Y4Zr3O12 (R-3): calculated and measured properties

Lattice constant a
- calculated, hybrid DFT (HSE06): 5.627 Å
- expt.: 9.735 Å (δ-phase, rhombohedral, X-ray powder diffraction)

Lattice constant c
- calculated, hybrid DFT (HSE06): 26.73 Å
- expt.: 9.109 Å (δ-phase, rhombohedral, X-ray powder diffraction)